UNiAs2 (#129) by PBEsol → calculated band gap 0.0 eV